- amorphous Ga-Zn oxide (Ga:Zn = 1:2), Zn atom (bonded to 3 O; 3.67 Å from the defect) at an O vacancy holding one H (charge +1; as H on metal; the missing O was bonded to 3 Ga; nearest metals Ga at 1.8 Å, Ga at 1.9 Å, Ga at 2.5 Å, Zn at 3.4 Å and Zn at 3.6 Å): r2SCAN (remark: not checked against measurements; a learned potential made the glass; includes a lasting rearrangement of the glass; without the cell's charged background, about 0.2 eV higher per unit of positive charge; with the core hole its sign may differ) Zn 1s XPS binding energy shift (initial-state approximation) referenced to the mean of all Zn sites in the defect-free film 0.79 eV, initial-state zinc 1s core-electron binding energy minus that of the same atom without the defect -0.14 eV
- amorphous In-Ga-Zn oxide (In:Ga:Zn = 5:1:6), Zn atom (bonded to 5 O; 3.85 Å from the defect) at interstitial H (charge -1; as a hydroxyl; nearest metals Zn at 2.6 Å, In at 2.7 Å, Ga at 2.8 Å, In at 2.9 Å and In at 2.9 Å): r2SCAN (remark: not checked against measurements; a learned potential made the glass; it may ionize in a larger cell; metals trap two of the electrons, and in HSE06 such forms are almost never as stable as charge +1; without the cell's charged background, about 0.2 eV higher per unit of positive charge; with the core hole its sign may differ) Zn 1s XPS binding energy shift (initial-state approximation) referenced to the mean of all Zn sites in the defect-free film -0.34 eV, initial-state zinc 1s core-electron binding energy minus that of the same atom without the defect -0.13 eV
- amorphous oxide with a metal composition of In:Ga:Zn = 3:1:1, Zn atom (bonded to 4 O; 3.06 Å from the defect) at an O vacancy with one H 3.6 Å away (charge -1; as H on metal; the missing O was bonded to 3 In; the metals nearest to the vacant site are Ga at 1.7 Å, In at 1.7 Å, In at 2.3 Å, In at 3.1 Å and In at 3.1 Å): r2SCAN (remark: not checked against measurements; a learned potential made the glass; it may ionize in a larger cell; metals trap two of the electrons, and in HSE06 such forms are almost never as stable as charge +1; without the cell's charged background, about 0.2 eV higher per unit of positive charge; with the core hole its sign may differ) Zn 1s XPS binding energy shift (initial-state approximation) referenced to the mean of all Zn sites in the defect-free film -0.25 eV, initial-state zinc 1s core-electron binding energy minus that of the same atom without the defect 0.23 eV
- amorphous gallium zinc oxide with an atomic Ga:Zn ratio of 1:5, Zn atom (bonded to 4 O; 3.35 Å from the defect) at interstitial H (charge -1; as H on metal; nearest metals Zn at 1.7 Å, Ga at 1.8 Å, Zn at 2.2 Å, Zn at 3.0 Å and Zn at 3.1 Å): r2SCAN (remark: not checked against measurements; a learned potential made the glass; usually not the lowest form at this charge; without the cell's charged background, about 0.2 eV higher per unit of positive charge; with the core hole its sign may differ) Zn 1s XPS binding energy shift (initial-state approximation) referenced to the mean of all Zn sites in the defect-free film -0.19 eV, initial-state zinc 1s core-electron binding energy minus that of the same atom without the defect -0.06 eV
- amorphous indium zinc oxide with an atomic In:Zn ratio of 1:5, Zn atom (bonded to 4 O; 3.19 Å from the defect) at an O vacancy holding one H (charge +1; as H on metal; the missing O was bonded to 1 In and 3 Zn; nearest metals Zn at 2.0 Å, Zn at 2.2 Å, In at 2.6 Å, Zn at 2.7 Å and Zn at 3.2 Å): r2SCAN (remark: not checked against measurements; a learned potential made the glass; without the cell's charged background, about 0.2 eV higher per unit of positive charge; with the core hole its sign may differ) Zn 1s XPS binding energy shift (initial-state approximation) referenced to the mean of all Zn sites in the defect-free film 0.11 eV, initial-state zinc 1s core-electron binding energy minus that of the same atom without the defect 0.07 eV
- amorphous oxide with a metal composition of In:Ga:Zn = 1:1:4, Zn atom (bonded to 4 O; 3.89 Å from the defect) at an O vacancy (charge +2; the missing O was bonded to 4 Zn; nearest metals Zn at 1.9 Å, Zn at 2.0 Å, Zn at 2.2 Å, Zn at 2.5 Å and Zn at 3.4 Å): r2SCAN (remark: not checked against measurements; a learned potential made the glass; includes a lasting rearrangement of the glass; without the cell's charged background, about 0.2 eV higher per unit of positive charge; with the core hole its sign may differ) Zn 1s XPS binding energy shift (initial-state approximation) referenced to the mean of all Zn sites in the defect-free film 0.34 eV, initial-state zinc 1s core-electron binding energy minus that of the same atom without the defect 0.12 eV
- amorphous In-Zn oxide (In:Zn = 1:1), Zn atom (bonded to 4 O; 3.54 Å from the defect) (the higher in shift of 2 such) at an O vacancy (charge +2; the missing O was bonded to 1 In and 2 Zn; nearest metals Zn at 2.0 Å, In at 2.1 Å, Zn at 2.4 Å, Zn at 3.4 Å and Zn at 3.4 Å): r2SCAN (remark: not checked against measurements; a learned potential made the glass; includes a lasting rearrangement of the glass; without the cell's charged background, about 0.2 eV higher per unit of positive charge; with the core hole its sign may differ) Zn 1s XPS binding energy shift (initial-state approximation) referenced to the mean of all Zn sites in the defect-free film -0.01 eV, initial-state zinc 1s core-electron binding energy minus that of the same atom without the defect -0.04 eV
- amorphous gallium zinc oxide with an atomic Ga:Zn ratio of 5:1, Zn atom (neighbours O at 1.88, 1.95, 2.00 and 2.07 Å; nearest metal Ga at 2.98 Å; 2.33 Å from the defect) at interstitial H (charge +1; as a hydroxyl; nearest metals Ga at 2.3 Å, Zn at 2.3 Å, Ga at 2.6 Å, Ga at 2.7 Å and Ga at 2.8 Å): r2SCAN (remark: not checked against measurements; a learned potential made the glass; includes a lasting rearrangement of the glass; without the cell's charged background, about 0.2 eV higher per unit of positive charge; with the core hole its sign may differ) Zn 1s XPS binding energy shift (initial-state approximation) referenced to the mean of all Zn sites in the defect-free film -0.01 eV, initial-state zinc 1s core-electron binding energy minus that of the same atom without the defect 0.38 eV
- amorphous Ga-Zn oxide (Ga:Zn = 1:1), Zn atom (bonded to 5 O; 3.70 Å from the defect) at an O vacancy with one H 2.2 Å away (charge -1; as H on metal; the missing O was bonded to 1 Ga and 3 Zn; the metals nearest to the vacant site are Ga at 1.5 Å, Zn at 1.7 Å, Zn at 1.8 Å, Zn at 2.0 Å and Ga at 3.3 Å): r2SCAN (remark: not checked against measurements; a learned potential made the glass; metals trap two of the electrons; without the cell's charged background, about 0.2 eV higher per unit of positive charge; with the core hole its sign may differ) Zn 1s XPS binding energy shift (initial-state approximation) referenced to the mean of all Zn sites in the defect-free film 0.25 eV, initial-state zinc 1s core-electron binding energy minus that of the same atom without the defect 0.04 eV
- InGaZnO₄ in the amorphous state, Zn atom (bonded to 4 O; 3.27 Å from the defect) at an O vacancy with one H 2.2 Å away (charge -1; as H on metal; the missing O was bonded to 1 Ga and 2 Zn; the metals nearest to the vacant site are Zn at 1.6 Å, Ga at 1.7 Å, Zn at 1.7 Å, Zn at 2.7 Å and Zn at 3.3 Å): r2SCAN (remark: not checked against measurements; a learned potential made the glass; it may ionize in a larger cell; metals trap two of the electrons, and in HSE06 such forms are almost never as stable as charge +1; without the cell's charged background, about 0.2 eV higher per unit of positive charge; with the core hole its sign may differ) Zn 1s XPS binding energy shift (initial-state approximation) referenced to the mean of all Zn sites in the defect-free film -0.52 eV, initial-state zinc 1s core-electron binding energy minus that of the same atom without the defect -0.13 eV
- amorphous gallium zinc oxide with an atomic Ga:Zn ratio of 2:1, Zn atom (with a share of the trapped electrons; neighbours O at 1.93, 1.97 and 2.16 Å; nearest metal Ga at 2.37 Å; 4.59 Å from the defect) at an O vacancy holding one H (charge -1; as H on metal; the missing O was bonded to 2 Ga and 1 Zn; nearest metals Zn at 1.8 Å, Ga at 1.8 Å, Ga at 2.4 Å, Ga at 3.0 Å and Ga at 3.2 Å): r2SCAN (remark: not checked against measurements; a learned potential made the glass; it may ionize in a larger cell; metals trap two of the electrons; without the cell's charged background, about 0.2 eV higher per unit of positive charge; with the core hole its sign may differ) Zn 1s XPS binding energy shift (initial-state approximation) referenced to the mean of all Zn sites in the defect-free film 0.12 eV, initial-state zinc 1s core-electron binding energy minus that of the same atom without the defect 0.61 eV
- amorphous In-Ga-Zn oxide (In:Ga:Zn = 1:1:2), Zn atom (bonded to 4 O; 3.72 Å from the defect) at an O vacancy holding one H (charge -1; as H on metal; the missing O was bonded to 2 In and 2 Zn; nearest metals Zn at 1.9 Å, In at 2.1 Å, Zn at 2.7 Å, In at 3.0 Å and Ga at 3.2 Å): r2SCAN (remark: not checked against measurements; a learned potential made the glass; metals trap two of the electrons, and in HSE06 such forms are almost never as stable as charge +1; without the cell's charged background, about 0.2 eV higher per unit of positive charge; with the core hole its sign may differ) Zn 1s XPS binding energy shift (initial-state approximation) referenced to the mean of all Zn sites in the defect-free film 0.45 eV, initial-state zinc 1s core-electron binding energy minus that of the same atom without the defect 0.04 eV
- amorphous indium zinc oxide with an atomic In:Zn ratio of 1:3, Zn atom (bonded to 4 O; to 5 O without the defect; 3.28 Å from the defect) at interstitial H (charge -1; as a hydroxyl; nearest metals Zn at 2.4 Å, Zn at 2.7 Å, Zn at 2.7 Å, In at 2.8 Å and In at 2.9 Å): r2SCAN (remark: not checked against measurements; a learned potential made the glass; it may ionize in a larger cell; metals trap two of the electrons, and in HSE06 such forms are almost never as stable as charge +1; includes a lasting rearrangement of the glass; without the cell's charged background, about 0.2 eV higher per unit of positive charge; with the core hole its sign may differ) Zn 1s XPS binding energy shift (initial-state approximation) referenced to the mean of all Zn sites in the defect-free film 0.35 eV, initial-state zinc 1s core-electron binding energy minus that of the same atom without the defect 0.17 eV
- amorphous oxide with a metal composition of In:Ga:Zn = 1:3:6, Zn atom (bonded to 4 O; 3.79 Å from the defect) at an O vacancy holding one H (charge -1; as H on metal; the missing O was bonded to 1 In, 1 Ga and 2 Zn; nearest metals Zn at 1.9 Å, Zn at 2.0 Å, Ga at 2.0 Å, In at 2.2 Å and Zn at 2.8 Å): r2SCAN (remark: not checked against measurements; a learned potential made the glass; it may ionize in a larger cell; metals trap two of the electrons, and in HSE06 such forms are almost never as stable as charge +1; without the cell's charged background, about 0.2 eV higher per unit of positive charge; with the core hole its sign may differ) Zn 1s XPS binding energy shift (initial-state approximation) referenced to the mean of all Zn sites in the defect-free film -0.16 eV, initial-state zinc 1s core-electron binding energy minus that of the same atom without the defect -0.14 eV
- amorphous In-Zn oxide (In:Zn = 2:1), Zn atom (bonded to 4 O; 3.60 Å from the defect) at an O vacancy (charge 0; the missing O was bonded to 3 In; nearest metals In at 1.6 Å, In at 2.0 Å, In at 2.1 Å, Zn at 3.6 Å and Zn at 3.6 Å): r2SCAN (remark: not checked against measurements; a learned potential made the glass; with the core hole its sign may differ) Zn 1s XPS binding energy shift (initial-state approximation) referenced to the mean of all Zn sites in the defect-free film 0.12 eV, initial-state zinc 1s core-electron binding energy minus that of the same atom without the defect 0.07 eV
- amorphous oxide with a metal composition of In:Ga:Zn = 1:4:1, Zn atom (neighbours O at 1.94, 2.01 and 2.03 Å; H at 1.62 Å; nearest metal Ga at 2.92 Å; 1.57 Å from the defect) at an O vacancy holding one H (charge +1; as H on metal; the missing O was bonded to 2 Ga and 1 Zn; nearest metals Zn at 1.6 Å, Ga at 1.7 Å, Ga at 3.1 Å, Ga at 3.1 Å and Ga at 3.3 Å): r2SCAN (remark: not checked against measurements; a learned potential made the glass; without the cell's charged background, about 0.2 eV higher per unit of positive charge; with the core hole its sign may differ) Zn 1s XPS binding energy shift (initial-state approximation) referenced to the mean of all Zn sites in the defect-free film 0.50 eV, initial-state zinc 1s core-electron binding energy minus that of the same atom without the defect 0.26 eV